Calculated properties

The (110) surface of Co1 Fe4 (I4/m, no. 87) (13.3 Å thick layer) was studied in PET-OMat-S (machine-learned potential), where its surface energy γ equals 2.58 J m-2. Within DFT (PBE), Ge18 P1 Si23 (Cm, no. 8) (remark: doubtful) is found to have a largest local magnetic moment (spin contribution) of 0.015 μB.